First-principles data

| crystal | space group | system | method | remark | result |
|---|---|---|---|---|---|
| 2H-MoTe2 (P63/mmc) with N on 1.56% of the Te sites (4.1×10²⁰ cm⁻³) | - | bulk layered crystal, periodic array of neutral dopants, at the undoped r2SCAN+rVV10 lattice, no spin-orbit coupling | TASK on r2SCAN+rVV10 geometries | not checked against measurements; its carriers are neither clearly free nor bound | supercell magnetic moment per dopant atom 0.93 μ_B; local magnetic moment of N 0.13 μ_B; mag. moment on the atoms bonded to N -0.07 μ_B |
| Mo3Si | Pm-3n, no. 223 | Cr3Si-type phase, under pure shear stress on (011) along [100] | r²SCAN | - | length of the most stretched Mo–Si bond at 0% shear strain 2.731 Å; length of the most stretched Mo–Si bond at 1.4% shear strain 2.742 Å; length of the most stretched Mo–Si bond at 3.5% shear strain 2.761 Å; length of the most stretched Mo–Si bond at 7% shear strain 2.793 Å; length of the most stretched Mo–Si bond at 10.5% shear strain 2.826 Å; length of the most stretched Mo–Si bond at 14% shear strain 2.861 Å |
| cubic SrTiO3 (Pm-3m) with La/(La+Sr) = 3.7% (6.2×10²⁰ cm⁻³) | - | periodic charge-neutral doping, pristine r2SCAN lattice constants, SOC not included | LAK on r2SCAN geometries | not checked against measurements; forms that distort the whole host were lower | doped-to-undoped band velocity ratio at the Fermi surface, corrected for supercell band folding 0.99; Bloch spectral weight of the unfolded band at the Fermi level EF 99 %; site-projected band weight on La (Fermi surface) 0.2 %; band weight on replaced host atom (undoped, at FS) 0.1 % |
| fivefold site of CrF3(01-12) | - | reaction Cr(hfac)* + F* + Hhfac(g) → Cr(hfac)2* + HF(g) at a top Cr atom (originally bonded to 5 F), A = 1.27 nm² per surface cell | RPBE//r2SCAN+rVV10 | not checked against measurements; a state may be metastable | reaction energy of ligand uptake 1.92 eV |
| CaF2 | Fm-3m | Nb on Ca's site | G0W0 from r2SCAN + r2SCAN relaxation energies | less sure for a partly filled d or f shell; an unsure finite-size correction; the host's gap may be too narrow; not converged with the cell's size; not checked against measurements | (3+/2+) defect level above the top of the valence band 4.54 eV |
| amorphous mixed oxide of indium, gallium and zinc in the atomic proportions 1:3:2 | - | O atom (bonded to 1 Ga and 3 Zn; 3.21 Å from the defect) at an O vacancy (charge +2; the missing O was bonded to 1 In, 1 Ga and 2 Zn; nearest metals Ga at 1.9 Å, Zn at 2.3 Å, Zn at 2.3 Å, In at 2.8 Å and Zn at 3.4 Å) | r²SCAN | such values missed their lab check; a learned potential made the glass | oxygen-17 quadrupolar coupling C_Q 3.31 MHz; EFG asymmetry parameter η 0.53 |
| Ge4Se3S | P-1 | Si on S's site, an ordered alloy, in the growth that favours it most, with chemical potentials relative to the elements of -1.06 eV for Si and -0.6 eV for S | r2SCAN+rVV10 with HSE06 band edges | not checked against measurements | formation energy E_f of the defect with charge +4 for a Fermi level at the top of the valence band 3.01 eV; formation energy E_f of the defect with charge +2 for a Fermi level at the top of the valence band 2.80 eV; formation energy E_f of the defect with charge +1 for a Fermi level at the top of the valence band 3.10 eV; formation energy E_f of the defect with charge 0 for a Fermi level at the top of the valence band 3.21 eV; formation energy E_f of the defect with charge -1 for a Fermi level at the top of the valence band 3.81 eV; formation energy E_f of the defect with charge -2 for a Fermi level at the top of the valence band 4.25 eV |
| bare m-HfO2(001) surface | - | F atom (bonded to C; F-C 1.43 Å; one of 2 alike) of intact adsorbed hexafluorobutadiene, θ = 0.95 nm⁻² | r2SCAN on r2SCAN+rVV10 geometries | the surface is metastable, as it has a lower form; at best metastable, as a reacted form is lower; a bond of the surface opens | net Bader charge of the fluorine atom in the ground state -0.64 e; Bader charge of F with the core hole (hole charge included) 0.04 e; adsorbate Bader electron gain in the core-hole state (overstates charge transfer) 0.17; range of initial-state F 1s core-level shifts among like atoms (max − min) 0.88 eV |
| monoclinic ZrO2 | - | complex formed by hydrogen in an interstitial position and a substitutional yttrium impurity at the zirconium site, charge +1, spin 1/2, about C1 symmetry, nucleus: O with 2 Zr at 2.08 to 2.13 Å, 1 O at 2.31 Å and 1 Y at 2.47 Å, with the most spin | PBEsol on HSE06 geometries | a lower, rearranged state exists | ¹⁷O isotropic hyperfine coupling constant -33.2 MHz; ¹⁷O anisotropic hfi parameter (A∥ − a)/2 -62.9 MHz; eQV_zz/h at the ¹⁷O nucleus -6.92 MHz; net unpaired spin inside the atomic Voronoi polyhedron 0.421 electrons |
| NH2 on Rh(100) | - | lateral cell area: 1.16 nm² | r2SCAN+rVV10//rev-vdW-DF2 | - | adsorbate formation energy averaged over the layer, 11.2 nm⁻², with chemical potentials set by NH3(g) and H2(g) -0.35 eV; adsorbate formation energy averaged over the layer, 12.0 nm⁻², with chemical potentials set by NH3(g) and H2(g) -0.25 eV; adsorbate formation energy averaged over the layer, 13.8 nm⁻², with chemical potentials set by NH3(g) and H2(g) -0.08 eV |
| amorphous SiO2 with a surface OH density of 4.1 nm⁻² | - | reaction (O)2BCl* + H2O → (O)2B(OH)* + HCl (co-reactant's ligand exchange; following O-H* + BCl3 → O-BCl2* + HCl and then O-H* + O-BCl2* → (O)2BCl* + HCl; the grafted B is bonded to two O of the surface), lateral cell size 1.45 nm² | r2SCAN+rVV10 | not checked against measurements; one patch of a glass that a learned potential made | reactant adsorption energy (negative if bound) -0.54 eV; reaction energy from separated reactants to separated products -0.45 eV; overall reaction energy at the most favourable site found (isolated reactants → isolated products) -0.77 eV; reaction energy ΔE from non-interacting reactants to adsorbed products, desorption not included -0.79 eV; ΔE for desorption of the volatile product 0.33 eV |
| the aqueous cleavage of the Ti-O bond of TiF3-OTi(OH)3 (a cluster model of TiO2) by HF2⁻ | - | 3 further explicit waters, etchant at 1 mol/L, a second alternative to the lowest path found, a path on which the metal first binds the new group | PBE0-D3(BJ)/SMD//B3LYP-D4 | this method missed its lab check; the metal has fewer neighbors than in many solids, so may react far more easily than its film; the metal may hold too few waters; ωB97M-V's barriers on metals are below measured ones; forms with a further bridge, which can be much lower, were left out | Gibbs energy of activation at 25 °C taken as the largest increase from the reactants or any preceding minimum 70.7 kJ mol⁻¹ |
| amorphous GeO2 | - | reaction Ge-O + NH3 → Ge-NH2 + H-O of one molecule with one Ge-O bond, at one 1.76 Å bond picked for a low product, with the attacked Ge bonded to 4 O, and the leaving O to 2 Ge at an angle of 142° to the bond, in the product | r2SCAN+rVV10 | a learned potential made the glass | partial charge of the attacked germanium from Bader analysis 2.41 e; Bader charge q(O) of the leaving atom -1.27 e; Bader charge of the nitrogen from the molecule -1.39 e; transferred-H Bader charge 0.64 e |
| Mg_4 cluster supported on a MoSe2 monolayer | - | most stable three-dimensional or standing geometry | r2SCAN+rVV10 | - | shortest intracluster Mg–Mg distance 2.89 Å; shortest distance to a surface Se atom 2.74 Å; cluster net charge from Bader analysis 2.50 e; net spin magnetization of the cluster by Hirshfeld partitioning 0.0 μ_B; adhesion energy of the cluster to the support, without cluster relaxation energy (positive = attractive) 1.97 eV |
| surface reaction HCOOH_ads → COOH_ads + H_ads on Ir(211) with 12.8 × 10¹⁴ cm⁻² of preadsorbed F | - | lateral cell area: 1.09 nm² | optB88-vdW//rev-vdW-DF2 | the same calculation in rev-vdW-DF2 missed its lab check on clean surfaces' barriers; the layer rearranges into a higher form than its reference, and a lower one may exist; the clean surface's value is doubtful | ΔΔE_TS (covered − clean, each vs. gas phase) 1.28 eV |
| amorphous In-Ga oxide (In:Ga = 2:1) | - | In atom (with a share of the trapped electrons; neighbours O at 2.09, 2.11, 2.14 and 2.45 Å; nearest metal In at 2.81 Å; 3.11 Å from the defect) at interstitial H (charge -1; as a hydroxyl; nearest metals Ga at 2.4 Å, In at 2.6 Å, Ga at 2.8 Å, In at 3.0 Å and In at 3.1 Å) | r2SCAN ΔSCF | not checked against measurements; a learned potential made the glass; metals trap two of the electrons, and in HSE06 such forms are almost never as stable as charge +1; without the cell's charged background, about 0.2 eV higher per unit of positive charge | In 3d binding energy relative to the average for indium in the defect-free film -0.31 eV |